Calculated properties

Task: estimate the WC result for C3Ca3Se (P-6m2).
Answer: theoretical Eg^dir 1.906 eV

Task: estimate the HSE06 result for the (110) face of tantalum cobalt aluminum antimonide Ta2Co2AlSb (I-42d) (10.2-Å-thick slab).
Answer: theoretical Eg^dir 0.216 eV

Q: What does MS2 give for the (11-20) surface of MgCd2Se3 (P-3m1) (7.9 Å film)?
A: The theoretical Eg^dir is 0.700 eV.

Task: estimate the HSEsol result for As3Ga2In2Sb(010) (Cm) (6.3-Å-thick slab).
Answer: theoretical Eg^dir 1.057 eV

Q: What does HSE06 give for the (100) surface of Al3AsSb2 (I-4m2) (8.5 Å film)?
A: The theoretical Eg^dir is 1.682 eV.

Q: What does MGGAC give for the (110) face of strontium technetium oxide SrTcO3 (C2/m) (10.4-Å-thick slab)?
A: The theoretical Eg^dir is 1.058 eV.

Q: What does MS2 give for Al3AsBP3(100) (Pmm2) (9.2-Å-thick slab)?
A: The theoretical Eg^dir is 1.038 eV.

Q: What does r2SCAN+D3(BJ) give for a 2D slab of F2O6P2Te (P-3) (2-layer-thick film)?
A: The theoretical Eg^dir is 4.459 eV.

Task: estimate the r²SCAN result for the (11-20) surface of InAlPSb (R3m) (10.5 Å film).
Answer: theoretical Eg^dir 1.137 eV

When bulk Sc2S3 (Fddd) is measured, the band gap is 2.8 eV.
Q: What does HSE06 give for the (10-10) face of scandium sulfide Sc2S3 (R-3c) (3.7-Å-thick slab)?
A: The theoretical Eg^dir is 3.674 eV.

Q: What does HSE06 give for the (010) face of sodium lithium tungsten oxide Na3LiWO5 (P-1) (11.4-Å-thick slab)?
A: The theoretical Eg^dir is 4.298 eV.

Task: estimate the HSE06 result for the cadmium mercury telluride CdHgTe2 (Pnma).
Answer: theoretical Eg^dir 1.029 eV

Task: estimate the HLE16 result for S3Se2Zn5(100) (Imm2) (7.7-Å-thick slab).
Answer: theoretical Eg^dir 3.564 eV

Task: estimate the SOGGA result for the (001) face of mercury lead bromide HgPb2Br4 (C2/m) (21.7-Å-thick slab).
Answer: theoretical Eg^dir 1.889 eV

Q: What does HSE06 give for the (001) surface of PbO2 (Pnma) (5.6 Å film)?
A: The theoretical Eg^dir is 1.277 eV.

Task: estimate the LDA result for the (001) face of strontium indium phosphide Sr3In2P4 (Pnnm) (8.6-Å-thick slab).
Answer: theoretical Eg^dir 0.701 eV

Q: What does HSE06 give for the mercury zinc sulfide HgZn2S3 (Imm2)?
A: The theoretical Eg^dir is 2.031 eV.

Task: estimate the HSE06 result for FrAsH (C2/m).
Answer: theoretical Eg^dir 1.270 eV and hole effective mass mh* harmonically averaged over directions 0.616 m_e

Task: estimate the HSE06 result for Ga2O7Si2(110) (C2/m) (14.5-Å-thick slab).
Answer: theoretical Eg^dir 5.181 eV

Task: estimate the BEEF-vdW result for the (010) face of cadmium zinc oxide CdZn2O3 (Cc) (15.1-Å-thick slab).
Answer: theoretical Eg^dir 0.669 eV

Task: estimate the HSEsol result for Cd3MgSSe3(010) (Cm) (4.2-Å-thick slab).
Answer: theoretical Eg^dir 3.293 eV

Task: estimate the PBEsol result for the (110) surface of AgBO2 (I-42d) (4.9 Å film).
Answer: theoretical Eg^dir 1.613 eV

Q: What does HISS give for Ge3Se2Sn2Te3(11-20) (R3m) (6.3-Å-thick slab)?
A: The theoretical Eg^dir is 1.213 eV.

Q: What does LAK give for the (11-20) face of sodium yttrium thallium chloride NaYTl2Cl6 (R-3) (11.3-Å-thick slab)?
A: The theoretical Eg^dir is 4.183 eV.

Experimentally, bulk InAs0.4Sb0.6 (alloy, F-43m) has an optical gap of 0.1 eV (298 K, approximate composition of gap minimum; may be raised by Moss-Burstein shift, optical absorption).
Q: What does HSE12 give for As2In5Sb3(010) (Cm) (4.5-Å-thick slab)?
A: The theoretical Eg^dir is 2.224 eV.

Q: What does HSE06 give for the (010) surface of MgBi2O4 (C2/m) (8.4 Å film)?
A: The theoretical Eg^dir is 3.348 eV.

Q: What does LDA give for As2S2Se (P21/c)?
A: The theoretical Eg^dir is 1.102 eV.

Q: What does HSE06 give for the (001) surface of LiAlH4 (I41/a) (10.4 Å film)?
A: The theoretical Eg^dir is 5.478 eV.

Task: estimate the HSEsol result for a 2D slab of BaSSe (Cmcm) (3-layer-thick film).
Answer: theoretical Eg^dir 2.029 eV

As measured, bulk BaZrO3 (cubic perovskite, Pm-3m) has a smallest direct gap of 5.3 eV (Gamma-Gamma).
Task: estimate the HISS result for the (11-20) face of barium zirconium oxide BaZrO3 (R-3c) (11.8-Å-thick slab).
Answer: theoretical Eg^dir 5.902 eV

Q: What does HSE12 give for Bi2O2Se3Sr2 (C2/m)?
A: The theoretical Eg^dir is 1.934 eV.

In the lab, bulk O3Y2 (cubic, Ia-3) shows a band gap of 5.6 eV.
Task: estimate the GW (G0W0@PBE) result for Gd2S3-type O3Y2(001) (6.4-Å-thick slab).
Answer: theoretical Eg^dir 5.366 eV